Calculated properties

| crystal | symmetry | system | theory | remark | result |
|---|---|---|---|---|---|
| a-HfO2 with an OH site density of 6.7 sites/nm² | - | reaction HfCpCl3 → Hf(C5H5)Cl2* + Cl* (HfCpCl3 = trichloro(cyclopentadienyl)hafnium), 1.19 nm² of surface per supercell | rev-vdW-DF2//r2SCAN+rVV10 | not checked against measurements; one patch of a glass that a learned potential made | reaction energy (from the separated reactants to the adsorbed products) -1.69 eV |
| anatase TiO2 | I41/amd | Bi on Ti's site | r2SCAN with HSE06 band edges | this method missed its lab check | highest stable charge 1 e; lowest stable charge -1 e |
| zb-Zn0.67Mg0.33O:Sr with Sr on 8.33% of cation sites | - | 0 GPa, Zn28Mg16Sr4O48 quasirandom supercell, single configuration | DFT-LDA | the same calculation in HSE06 missed its lab check | calculated band gap (counting any defect levels) 1.63 eV |
| grain-boundary Ti in fcc Cu (Σ17 symmetric tilt, (410) plane, [001] axis) | - | solute on the Cu site 2.7 Å away from the interface plane, boundary area of 0.79 nm² per solute atom | r2SCAN meta-GGA | this method missed its lab check | segregation energy from a substitutional site in bulk Cu (negative if bound) -0.17 eV |
| Ga-O bond breaking by H2O in the water-solvated Ga(OH)2(H2O)-OGa(OH)2(H2O) cluster model of Ga2O3 | - | 3 extra explicit H2O, pure water, hydrolysis reaction | ωB97M-V/C-PCM//B3LYP-D4 | this method missed its lab check; the change with temperature is unreliable; the metal has fewer neighbors than in many solids, so may react far more easily than its film; the metal may hold too few waters; ωB97M-V's barriers on metals are below measured ones; forms with a further bridge, which can be much lower, were left out | log10 of the Eyring rate per bond in s⁻¹ (80 °C, in pure water) 8.8; log10 of the Eyring rate per bond in s⁻¹ (160 °C, in pure water) 7.8 |
| amorphous In-Ga-Zn oxide (In:Ga:Zn = 1:3:2) | - | O atom (of those within 4 Å) whose 1s level changes most at an O vacancy (charge 0) | r2SCAN meta-GGA | such values missed their lab check; a learned potential made the glass | size of the quadrupole coupling C_Q of ¹⁷O (mean over the 3 sites where it's bonded to 1 In and 2 Ga) 5.86 MHz; size of the quadrupole coupling C_Q of ¹⁷O (mean over the 3 sites where it's bonded to 1 In, 2 Ga and 1 Zn) 2.49 MHz |
| *MoOCl → *MoCl + *O on Mo(110) predosed with oxygen to 10.7 atoms nm⁻² | - | slab area 1.12 × 10⁻¹⁴ cm² per cell | harmonic transition-state theory on r2SCAN+rVV10//rev-vdW-DF2 | the same calculation in rev-vdW-DF2 missed its lab check on clean surfaces' barriers; the layer rearranges into a higher form than its reference, and a lower one may exist; the layer has a lower arrangement that the search missed; the barrier may be too high, as the path starts above the reactants' lowest state; the saddle has no imaginary mode on a rigid slab; may be too fast, as any rise to the separated fragments isn't counted | log10 of the forward rate constant in s⁻¹ (200 °C) -0.4; log10 of the forward rate constant in s⁻¹ (300 °C) 2.0; log10 of the forward rate constant in s⁻¹ (400 °C) 3.7 |
| Σ5 (210)[001] symmetrical tilt grain boundary of CsCl-type NiAl with interstitial boron | - | solute coverage 2.73 atoms/nm² | PBEsol + Landauer transport | the same calculation in r2SCAN missed its lab check on pure metals' clean boundaries; may not be converged | specific resistance added to the clean boundary's 0.077 fΩ m²; specific resistance 0.860 fΩ m²; mean electron reflection probability 46.8 %; Landauer conductance per area 0.5446 ×10¹⁵ S/m² |